formula & space group & case & theory & remark & work function [eV] \\
\hline
In1 Sn1 Sr2 & P2_1/m, No. 11 & (1 0 0) face, 18.7 Å thick & OFR2 & - & 3.04 \\
Bi1 La2 Rh2 & - & slab cut parallel to the (100) plane, around 8 Å in thickness, indices relative to the ordered structure's axes & HSE06 & doubtful & 2.79 \\